Calculated properties

According to r2SCAN, Ni2TiS4 in C2/m has a net magnetization of 0.00 μB/atom.
According to HSE06, IrPSe in R3 has a calculated minimum direct band gap of 2.86 eV.
At the PBE level, YO(OH) in R3 shows a net magnetization of 0.00 μB/atom.
According to r2SCAN, VK2As2 in Ibam has a net magnetization of 0.00 μB/atom.
According to PBE, Be2PrSi2 in I4/mmm has a modulus of rigidity of 32.8 GPa and a tensile modulus of 88 GPa.
According to r2SCAN+rVV10, BeMgC in P63/mmc has an E_form of 0.02 eV per atom.
According to r2SCAN, Ni2ScLuP2 in P-3m1 has an E_form of -1.27 eV per atom.
At the r2SCAN level, V6P2N in P-62m shows a net magnetization of 0.00 μB/atom.
At the r2SCAN level, Zr5Os3O in P63/mcm shows an E_form of -0.95 eV per atom.
According to PBE, GaPdHf in P-62c has a modulus of rigidity of 65 GPa and a tensile modulus of 169 GPa.
According to r2SCAN+rVV10, MgCoGe in P4/nmm (remark: the magnetic order is undecided) has a net magnetization of 0.00 μB/atom.
According to r2SCAN+U+rVV10, FeMoCl6 in R3 has a maximum magnetic moment on an individual atom of 4.01 μ_B, a μ0M of 0.00 T and an energy change from FM to the most stable non-FM ordering of -129 meV per magnetic atom.
At the PBE level, tungsten trioxide in Pm-3m shows an E_form of -2.13 eV per atom. Experimentally, it has a formation enthalpy of -843 kJ/mol (ReO3 type).
According to r2SCAN+U, cesium uranate in I4/mmm has an E_form of -2.81 eV per atom. Experimentally, it has a formation enthalpy of -1926.3 kJ/mol (298 K).
At the r2SCAN+U level, CaCrF5 in C2/c shows a maximum magnetic moment on an individual atom of 2.37 μ_B, a μ0M of 0.00 T and an energy change from FM to the most stable non-FM ordering of -2 meV per magnetic atom.
According to r2SCAN, In8PtSc2 in P4/mmm has an average volume per atom of 22.4 Å³ per atom.